tetragonal Sc₂SbAs (space group P4/nmm, No. 129), (001) surface plane
functional: DFT-r2SCAN
surface energy: 0.44 J/m²

monoclinic HgCu₂SiTe₃Se (space group Cm, No. 8), (110) surface plane
functional: r2SCAN+rVV10
surface energy: 0.49 J/m²